DFT results

## adsorbed CHCCCH on Al/Ru-terminated RuAl(110)
detailed balance with unit sticking on rev-vdW-DF2 results
remark: this method missed its lab check on binding energies
log10 of the desorption rate constant in s⁻¹ (200 °C): -25.5
log10 of the desorption rate constant in s⁻¹ (300 °C): -17.8
log10 of the desorption rate constant in s⁻¹ (400 °C): -12.5